Simulation summary

amorphous SiO2 with 4.1 Si-CH3 groups/nm², O atom (in a molecule with no bond to the surface; bonded to C and Hf) of intact adsorbed Hf(MeCp)2Me(OMe), adsorbed at a surface density of 0.69 × 10¹⁴ per cm² by r²SCAN+rVV10 (remark: one small patch, and a learned potential made the glass) -> height above the adsorbate-free surface's top heavy atom 0.2 Å